DFT results

Calculations on a tetragonal intermetallic Sc<sub>2</sub>ZrZn(110) slab (P4/mmm) (slab thickness = 6.8 Å) with HISS (remark: doubtful: it includes the strain energy of another functional's geometry) yield a γ<sub>surf</sub> of 1.47 J m-2. Calculations on a tetragonal lanthanum rhodium palladium silicide LaRhPdSi<sub>2</sub>(100) slab (I-4m2) (slab thickness = 8.3 Å) with DFT-PBEsol yield a γ<sub>surf</sub> of 1.49 J m-2. Calculations on a tetragonal intermetallic Sr<sub>4</sub>AuGa(110) slab (P4/mmm) (slab thickness = 10.9 Å) with DFT (r2SCAN) yield a γ<sub>surf</sub> of 0.49 J m-2. Calculations on the (100) surface of FeAsO4 (Pmn21) (5.8 Å film) with PBEsol+U (remark: not the ground state; doubtful: it includes the strain energy of another functional's geometry) yield a γ<sub>surf</sub> of 0.75 J m-2. With EAM (force field), we obtain for a cubic intermetallic TaW<sub>2</sub>Mo(110) slab (Fm-3m) (slab thickness = 4.5 Å) a γ<sub>surf</sub> of 2.31 J m-2. Calculations on a monoclinic intermetallic Ru<sub>5</sub>Rh(010) slab (Cm) (slab thickness = 6.7 Å) with hybrid DFT (HSE06) (remark: doubtful: it includes the strain energy of another functional's geometry) yield a γ<sub>surf</sub> of 3.57 J m-2. Calculations on a rhombohedral intermetallic Mn<sub>3</sub>Ga<sub>4</sub>(0001) slab (R-3m) (slab thickness = 19.5 Å) with DFT (r2SCAN) (remark: doubtful: it includes the strain energy of another functional's geometry) yield a γ<sub>surf</sub> of 1.41 J m-2. Calculations on a monoclinic Zr<sub>6</sub>C<sub>5</sub>O(010) slab (C2/m) (slab thickness = 14.8 Å) with hybrid DFT (HSE06) (remark: doubtful: it includes the strain energy of another functional's geometry) yield a γ<sub>surf</sub> of 4.07 J m-2. With r2SCAN+SOC, we obtain for the (100) surface of Nb3B4 (Immm) (6.3 Å film) (remark: doubtful: it includes the strain energy of another functional's geometry) a γ<sub>surf</sub> of 3.33 J m-2. Calculations on a tetragonal intermetallic Sc<sub>4</sub>RuZn(101) slab (P4/mmm) (slab thickness = 12.4 Å) with optB88-vdW (remark: doubtful: it includes the strain energy of another functional's geometry) yield a γ<sub>surf</sub> of 1.74 J m-2. With DFT-PBEsol, we obtain for an orthorhombic cadmium telluride CdTe(100) slab (Pbca) (slab thickness = 7.8 Å) a γ<sub>surf</sub> of 0.10 J m-2. Calculations on a tetragonal intermetallic MgRuGa(110) slab (I4mm) (slab thickness = 6.7 Å) with MS1 (remark: doubtful: it includes the strain energy of another functional's geometry) yield a γ<sub>surf</sub> of 1.60 J m-2. With DFT-PBEsol, we obtain for a tetragonal intermetallic VRuAg<sub>2</sub>(100) slab (P4/nmm) (slab thickness = 8.8 Å) a γ<sub>surf</sub> of 1.99 J m-2. Calculations on a tetragonal CaCo<sub>2</sub>B<sub>2</sub>N(100) slab (I4/mmm) (slab thickness = 5.1 Å) with DFT (r2SCAN) yield a γ<sub>surf</sub> of 2.12 J m-2. With PET-OMat-S (machine-learned potential), we obtain for a monoclinic beryllium thallium chloride BeTlCl<sub>3</sub>(110) slab (C2/m) (slab thickness = 20.4 Å) a γ<sub>surf</sub> of 0.07 J m-2. With r2SCAN+D3(BJ)-ATM, we obtain for the (010) surface of TiAl (Pmma) (13.5 Å film) a γ<sub>surf</sub> of 1.86 J m-2. With DFT-PBEsol, we obtain for a CsCl-type MgTb(110) slab (slab thickness = 8.0 Å) a γ<sub>surf</sub> of 0.97 J m-2. Calculations on a tetragonal intermetallic IrRh<sub>2</sub>Al<sub>3</sub>(101) slab (P4/mmm) (slab thickness = 11.3 Å) with DFT (LDA) (remark: doubtful: it includes the strain energy of another functional's geometry) yield a γ<sub>surf</sub> of 2.75 J m-2. With HSEsol, we obtain for a tetragonal Y<sub>2</sub>Sc<sub>2</sub>CSb<sub>2</sub>(100) slab (I4/mmm) (slab thickness = 11.1 Å) (remark: doubtful: it includes the strain energy of another functional's geometry) a γ<sub>surf</sub> of 1.20 J m-2. With r2SCAN+SOC, we obtain for a hexagonal barium gallium silicide Ba<sub>2</sub>Ga<sub>3</sub>Si(11-20) slab (P-6m2) (slab thickness = 4.3 Å) (remark: doubtful: it includes the strain energy of another functional's geometry) a γ<sub>surf</sub> of 0.74 J m-2. Calculations on a tetragonal LaAgOSe(100) slab (P4/nmm) (slab thickness = 4.1 Å) with vdW-DF2 yield a γ<sub>surf</sub> of 0.66 J m-2. With DFT-PBEsol, we obtain for a tetragonal intermetallic Pt<sub>4</sub>Cu<sub>3</sub>Sn(100) slab (I4/mmm) (slab thickness = 8.0 Å) a γ<sub>surf</sub> of 1.88 J m-2. With HSEsol, we obtain for a tetragonal intermetallic Co<sub>2</sub>Ni<sub>3</sub>(110) slab (I4/mmm) (slab thickness = 6.9 Å) (remark: doubtful: it includes the strain energy of another functional's geometry) a γ<sub>surf</sub> of 1.98 J m-2. With DFT (r2SCAN), we obtain for the (11-20) surface of SrPtPdO6 (P312) (10.4 Å film) a γ<sub>surf</sub> of 1.36 J m-2. With MS1, we obtain for a tetragonal scandium molybdenum silicide Sc<sub>2</sub>MoSi<sub>2</sub>(100) slab (P4/mbm) (slab thickness = 6.7 Å) (remark: doubtful: it includes the strain energy of another functional's geometry) a γ<sub>surf</sub> of 2.29 J m-2. Calculations on the (100) surface of Ca2Pd2Cu (Fdd2) (9.6 Å film) with DFT (r2SCAN) yield a γ<sub>surf</sub> of 1.10 J m-2. Calculations on a rhombohedral intermetallic CoPd<sub>3</sub>Ni<sub>3</sub>(11-20) slab (R3m) (slab thickness = 5.2 Å) with EAM (force field) yield a γ<sub>surf</sub> of 1.80 J m-2. Calculations on the (001) surface of WIrCo2 (Cmcm) (8.3 Å film) with DFT-PBEsol yield a γ<sub>surf</sub> of 3.05 J m-2. Calculations on the (110) surface of TaIrZn2 (F-43m) (10.9 Å film) with WC (remark: doubtful: it includes the strain energy of another functional's geometry) yield a γ<sub>surf</sub> of 2.19 J m-2. Calculations on a tetragonal intermetallic Ti<sub>2</sub>RuNi<sub>2</sub>Al<sub>5</sub>(110) slab (P4/mmm) (slab thickness = 8.2 Å) with hybrid DFT (HSE06) (remark: doubtful: it includes the strain energy of another functional's geometry) yield a γ<sub>surf</sub> of 1.92 J m-2. Calculations on a monoclinic palladium gold tin antimonide PdAu<sub>2</sub>Sn<sub>2</sub>Sb<sub>2</sub>(110) slab (C2/m) (slab thickness = 11.8 Å) with r2SCAN+SOC (remark: doubtful: it includes the strain energy of another functional's geometry) yield a γ<sub>surf</sub> of 0.67 J m-2. Calculations on a tetragonal intermetallic Ti<sub>3</sub>MnPd<sub>4</sub>(110) slab (P4/mmm) (slab thickness = 4.4 Å) with DFT (r2SCAN) (remark: doubtful) yield a γ<sub>surf</sub> of 1.65 J m-2.